Sr2TiSnS6 (space group P-3m1, trigonal) by PBE => calculated energy gap 0.23 eV
SnS2, 2D slab, under an in-plane biaxial strain of +1.5% by LDA (remark: without LO-TO splitting) => highest-frequency Γ mode without LO–TO splitting 350 1/cm
PbSnS2 (space group Fd-3m, cubic) by MACE-MPA-0 (machine-learned potential) => energy relative to the R-3m ordering 0.286 meV atom⁻¹
L11 CoPt by PBEsol => a-axis lattice constant 2.664 Å, unit-cell edge length c 12.74 Å, mass density 16.16 g/cm^3, ⟨dNN⟩ 2.622 Å, smallest first-neighbour distance of platinum 2.622 Å, maximum first-shell bond length around platinum 2.664 Å; vs lab value: CoPt (P4/mmm): density = 15.5 g/cm³ (equiatomic permanent-magnet alloy)
ferroelectric LiTaO3 (space group R3c, rhombohedral) by r2SCAN (remark: doubtful) => hole effective mass mh* harmonically averaged over directions 1.863 m₀
CaZrRh2In10 (space group Pmmm, orthorhombic) by PBE => a-axis lattice constant 4.653 Å, lattice constant b 7.425 Å, unit-cell edge length c 9.326 Å, mass density 7.655 g/cm^3, ⟨dNN⟩ 2.886 Å, smallest first-neighbour distance of rhodium 2.757 Å
ordered Hf0.5Zr0.5TaO4 (space group Pm, monoclinic) by rev-vdW-DF2 => density of electronic states g(E) within roughly 0.4 eV on either side of the Fermi level 0.411 states/eV per atom
W5Mo2 (space group Fmmm, orthorhombic) by SevenNet-0 (machine-learned potential) => B0 290 GPa
rhombohedral double perovskite Ba2BiTaO6 by SevenNet-0 (machine-learned potential) => formation energy from the elements -2.59 eV/atom
ZrWC (space group P3m1, trigonal) by PBE (remark: without LO-TO splitting) => highest-frequency Γ mode without LO–TO splitting 608 1/cm
NbSi5C6 (space group P3m1, trigonal) by PBEsol => density of electronic states g(E) within roughly 0.4 eV on either side of the Fermi level 0.172 states/eV per atom
beta-Nb2N, biaxially strained by -2.4% in the (0001) plane by LDA => density of electronic states g(E) within roughly 0.2 eV on either side of the Fermi level 0.369 states/eV per atom
PbCaHf2O6 (space group P4/mmm), at 3 GPa by LAK => average electron effective mass 0.64 m₀
SnSiO4 (space group P-3m1) by RPBE => calculated energy gap 1.72 eV
CdMnTi2O6 (space group R-3, rhombohedral), R-3 ordered phase, 100% dissimilar pairs by SevenNet-l3i5 (machine-learned potential) => mean atomic volume 11.7 Å3/atom
LaSi2TaO8 (space group I-4m2) by SevenNet-0 (machine-learned potential) => mean atomic volume 12.1 Å3/atom
ordered Ge0.2Si0.8C (space group R3m, rhombohedral), biaxially strained by -1.5% in the (0001) plane by GFN1-xTB (tight binding) => hole effective mass mh* harmonically averaged over directions 0.884 m₀, strain-induced change in total energy 7.910 meV atom⁻¹, mean in-plane stress (negative in compression) -7.519 GPa
FePtPdNi (space group P2/m), +1.5% uniaxial strain along [100] by PBEsol => density of electronic states g(E) within roughly 0.2 eV on either side of the Fermi level 1.071 states/eV per atom, average band velocity magnitude at EF 2.998 10⁵ m/s, degree of spin polarisation around EF -62.03 %, largest on-site spin moment 2.945 μB, strain-induced change in total energy 2.269 meV atom⁻¹, axial stress under uniaxial loading (tensile positive) 3.811 GPa
ZrSeTe (space group P3m1, trigonal) by PBE+D3(BJ) => mass density 6.218 g/cm^3, ⟨dNN⟩ 2.750 Å, a-axis lattice constant 3.809 Å, unit-cell edge length c 18.99 Å, mean bond length between the Zr site and its 6 nearest neighbours 2.789 Å
ordered Mo0.375W0.625N (space group C2/m, monoclinic) by PET-OMat-S (machine-learned potential) (remark: doubtful: the cells may differ in a second way, such as a distortion that only some of them made, so their differences needn't come from the stated change) => B0 356 GPa
ZrSnS2Se2 (space group C2, monoclinic), [010] axis strained uniaxially by -3% by r2SCAN => calculated energy gap 1.39 eV
TiSiC2 (space group P3m1, trigonal), biaxially strained by -1% in the (11-20) plane by PBEsol => hole effective mass mh* harmonically averaged over directions 0.603 m₀, strain-induced change in total energy 3.005 meV atom⁻¹, mean in-plane stress (negative in compression) -3.706 GPa
FeCoNi (space group Imm2), +0.5% uniaxial strain along [010] by EAM (force field) => mean atomic volume 11.2 Å3/atom
GaAlPAs (space group Pmm2), -0.5% biaxial strain in the (001) plane by GFN1-xTB (tight binding) => strain-induced change in total energy 0.326 meV atom⁻¹, mean in-plane stress (negative in compression) -0.480 GPa
ordered Mg0.75Zn0.25O (space group C2/c, monoclinic) by MACE-MPA-0 (machine-learned potential) => mean atomic volume 9.8 Å3/atom
Ti3SiO8 (space group C2/m, monoclinic), (001) plane strained biaxially by +2%, remaining dimensions unchanged by PET-OMat-S+D3(BJ) (machine-learned potential) => strain-induced change in total energy 12.91 meV atom⁻¹, mean in-plane stress (negative in compression) 10.15 GPa
ordered ZnS0.5Se0.5 (space group P3m1, trigonal), biaxially strained by -2.4% in the (0001) plane by r2SCAN => out-of-plane strain normal to (0001) 1.490 %
YSc6GaN8 (space group Pm, monoclinic) by LDA => mass density 5.022 g/cm^3, ⟨dNN⟩ 2.170 Å, a-axis lattice constant 6.291 Å, lattice constant b 3.158 Å, unit-cell edge length c 8.995 Å, lattice parameter β (conventional cell) 90.36 degrees
FeAuGa2 (space group P4/mmm) by PBEsol => stiffness matrix element C33 152.0 GPa, stiffness matrix element C44 1.18 GPa, Poisson's ratio from the Hill-averaged bulk and shear moduli 0.445
TaSi7C8 (space group R3m), +1.6% uniaxial strain along [0001] by GFN1-xTB (tight binding) => calculated energy gap 0.00 eV
ordered SbTe0.5Se0.5 (space group P3m1, trigonal), same cell size and shape as Bi2TeSe by PBE+D3(BJ) => Voigt–Reuss–Hill shear modulus 17.90 GPa, Hill-averaged Young's modulus 41.78 GPa, stiffness matrix element C11 66.34 GPa, stiffness matrix element C12 13.49 GPa, stiffness matrix element C13 11.21 GPa, stiffness matrix element C33 18.50 GPa
ordered InSe0.5S0.5, 2D slab by PBE+D3 => calculated minimum vertical band gap 1.617 eV